Computed values

Compound & Symmetry & System & Theory & Remark & Result \\
\hline
a bilayer of GaSe-type GaInS2 (S-In-Ga-S from the bottom) on GaSe-type GaInS2 (S-Ga-In-S from the bottom) sliding from AbbA BccB to AbbA CaaC stacking & - & sites lettered from the bottom, anions in capitals & LDA & the same calculation in r2SCAN+rVV10 missed its lab check & width of a shear domain wall (Frenkel-Kontorova model) 3.92 nm \\
cubic Y2O3 & Ia-3 & Fe incorporated on the Y sublattice, site 8a, first coordination shell 6 × O, average site–O distance 2.28 Å & HSE & - & distance from the Fe atom to its nearest neighbour, O (charge +2) 1.93 Å; displacement of the Fe atom from the lattice site (charge +2) 0.00 Å; distance from the Fe atom to its nearest neighbour, O (charge +1) 1.92 Å; displacement of the Fe atom from the lattice site (charge +1) 0.00 Å; distance from the Fe atom to its nearest neighbour, O (charge 0) 2.13 Å; displacement of the Fe atom from the lattice site (charge 0) 0.00 Å \\
tantalum nitride TaN & P-62m & Rh incorporated on the N sublattice & r²SCAN & not checked against measurements; may not be converged with the cell's size & solution energy (against bulk Rh and N2) 7.64 eV \\
complex formed between Nb(CH3)3Cl2 and NH2 prior to the gas-phase abstraction yielding Nb(CH2)(CH3)2Cl2 and NH3 & - & spin doublet & PW6B95-D3(BJ)//ωB97X-D3(BJ) & not checked against measurements & enthalpy at 298 K relative to the separated reactants -53.4 kJ/mol \\
beta-Ga2O3 & - & complex formed by Mg incorporated on the Ga sublattice and Cl incorporated on the O sublattice, net charge 0, Ga and O sites with Ga–O bond lengths of 1.94–2.07 Å (×6) and 1.84–1.94 Å (×3) respectively & r²SCAN & such values missed their lab check & initial-state O 1s binding-energy shift from the perfect crystal (one atom 2.2 Å from the defect's centre) -0.44 eV; initial-state O 1s binding-energy shift from the perfect crystal (one atom 2.3 Å from the defect's centre) -0.14 eV; initial-state O 1s binding-energy shift from the perfect crystal (one atom 2.4 Å from the defect's centre, the lower in value of 2 sorts there) -0.68 eV; initial-state O 1s binding-energy shift from the perfect crystal (one atom 2.4 Å from the defect's centre, the higher in value of 2 sorts there) -0.59 eV; initial-state O 1s binding-energy shift from the perfect crystal (one atom 3.1 Å from the defect's centre) 0.26 eV; initial-state O 1s binding-energy shift from the perfect crystal (one atom 3.2 Å from the defect's centre, the 3rd highest in value of 3 sorts there) -0.46 eV \\
Langmuir-Hinshelwood step O* + C5H5* → OH* + cyclo[CCHCHCHCH]* on the (100) facet of Rh & - & - & rev-vdW-DF2 & not checked against measurements & reaction energy (each species adsorbed separately) 0.80 eV \\
wurtzite AlN & - & complex formed by a H interstitial defect and Y incorporated on the Al sublattice, charge -1, Cs symmetry, local vibrational mode: the 2nd highest of 3 & HSE06 at r2SCAN's lattice & - & harmonic wavenumber 1513 cm-1 \\
amorphous gallium zinc oxide with an atomic Ga:Zn ratio of 5:1 & - & O atom (bonded to 3 Ga; 3.12 Å from the defect) at interstitial H (charge -1; as a hydroxyl; nearest metals Ga at 2.3 Å, Ga at 2.4 Å, Ga at 2.6 Å, Ga at 2.7 Å and Zn at 3.1 Å) & HSE06 on r2SCAN geometries & such values missed their lab check; a learned potential made the glass; metals trap two of the electrons & quadrupole coupling C_Q of ¹⁷O 5.62 MHz \\
HCl + Hf(OH)3(NH2) → NH3 + HfCl(OH)3 (in water) & - & purely implicit solvation in pure water, undissociated molecules at 1 M & PBE0-D3(BJ)/SMD//B3LYP-D4 & checked against only a few measurements & Gibbs energy of reaction at 25 °C -114.6 kJ/mol \\
gas-phase reaction between B(CH3)3 and SiHCl yielding the insertion product CH3B(CH3)SiHClCH3 & - & - & ωB97X-D3(BJ) & - & reaction entropy at 298 K and 1 bar -155.2 J/(mol K); zero-point contribution to the reaction enthalpy 10.3 kJ/mol \\
amorphous In-Ga-Zn oxide (In:Ga:Zn = 2:1:3) & - & In atom (bonded to 5 O; to 6 O without the defect; 2.33 Å from the defect) at an O vacancy holding one H (charge -1; as H on metal; the missing O was bonded to 1 In, 1 Ga and 1 Zn; nearest metals Zn at 1.7 Å, Ga at 1.7 Å, In at 2.3 Å, In at 2.8 Å and Zn at 3.2 Å) & HSE06 on r2SCAN geometries & such values missed their lab check, which had only other elements; a learned potential made the glass; it may ionize in a larger cell; metals trap two of the electrons, and in HSE06 such forms are almost never as stable as charge +1 & quadrupole coupling C_Q of ¹¹⁵In 214 MHz \\
diffusion of the pair of substitutional Mg and a vacancy on Ti sites along the (011) twin boundary in C54 TiSi2 & - & with a the shortest axis and c the longest & RPBE & not checked against measurements & migration barrier (along [100]) 3.82 eV; migration barrier (along [01-1]) 2.74 eV; migration barrier in the easiest direction minus the bulk's -0.99 eV; migration barrier in the easiest direction minus the bulk's, plus the segregation energy -2.08 eV \\